Simulation summary

r²SCAN run on Zr4CoNiBi2 (space group Pm, No. 6) finished: size of the Ni NMR quadrupolar coupling CQ = 17.3 MHz, highest nuclear quadrupole resonance frequency of nickel = 8.65 MHz
r²SCAN+U run on CrTaO4 (chromium(III) tantalate) (space group C2/m, No. 12) finished: size of the Ta NMR quadrupolar coupling CQ = 459 MHz, highest nuclear quadrupole resonance frequency of tantalum = 97.3 MHz
r²SCAN+rVV10 run on Rb2Li2TiSe4 (space group P42/mcm, No. 132) finished: size of the Li NMR quadrupolar coupling CQ = 0.051 MHz, highest nuclear quadrupole resonance frequency of lithium = 0.027 MHz, EFG Vzz (Ti) = 0.007 ×10²¹ V/m², Ti quadrupolar asymmetry parameter ηQ = 0.00, size of the Ti NMR quadrupolar coupling CQ = 0.039 MHz, highest nuclear quadrupole resonance frequency of titanium = 0.008 MHz
r²SCAN run on MgBeSi2P4 (space group I-4) finished: size of the Be NMR quadrupolar coupling CQ = 0.166 MHz, highest nuclear quadrupole resonance frequency of beryllium = 0.083 MHz, EFG Vzz (P) = -7.74 ×10²¹ V/m², P quadrupolar asymmetry parameter ηQ = 0.73
r²SCAN+rVV10 run on Ba2UMg2As4 (space group C2/m) finished: size of the Mg NMR quadrupolar coupling CQ = 3.53 MHz, highest nuclear quadrupole resonance frequency of magnesium = 1.04 MHz
r²SCAN+rVV10 run on K2GdCl5 (space group Pnma, No. 62) finished: size of the Gd NMR quadrupolar coupling CQ = 235 MHz, highest nuclear quadrupole resonance frequency of gadolinium = 122 MHz
r²SCAN run on TaPdB (space group Cmcm, No. 63) finished: size of the Pd NMR quadrupolar coupling CQ = 19.7 MHz, highest nuclear quadrupole resonance frequency of palladium = 5.24 MHz, EFG Vzz (B) = 0.09 ×10²¹ V/m², B quadrupolar asymmetry parameter ηQ = 0.26, size of the B NMR quadrupolar coupling CQ = 0.089 MHz, highest nuclear quadrupole resonance frequency of boron = 0.045 MHz
r²SCAN+rVV10 run on Na2Hf2SnSe6 (space group C2/m, No. 12) finished: size of the Hf NMR quadrupolar coupling CQ = 111 MHz, highest nuclear quadrupole resonance frequency of hafnium = 22.9 MHz, EFG Vzz (Sn) = -2.91 ×10²¹ V/m², Sn quadrupolar asymmetry parameter ηQ = 0.23
r²SCAN run on TiMn6Ge6 (space group P6/mmm) finished: size of the Mn NMR quadrupolar coupling CQ = 41.4 MHz, highest nuclear quadrupole resonance frequency of manganese = 12.1 MHz
r²SCAN run on MnHC2O3 (space group P21/c, No. 14) finished: size of the H NMR quadrupolar coupling CQ = 0.270 MHz, highest nuclear quadrupole resonance frequency of hydrogen = 0.203 MHz
r²SCAN run on La5MgAl3 (space group P63/mcm, No. 193) finished: size of the Al NMR quadrupolar coupling CQ = 3.38 MHz, highest nuclear quadrupole resonance frequency of aluminum = 0.995 MHz
r²SCAN run on Sc2RuIn (space group P4/mmm, No. 123) finished: size of the Ru NMR quadrupolar coupling CQ = 68.3 MHz, highest nuclear quadrupole resonance frequency of ruthenium = 20.5 MHz, EFG Vzz (In) = -1.75 ×10²¹ V/m², In quadrupolar asymmetry parameter ηQ = 0.00, size of the In NMR quadrupolar coupling CQ = 32.7 MHz, highest nuclear quadrupole resonance frequency of indium = 5.45 MHz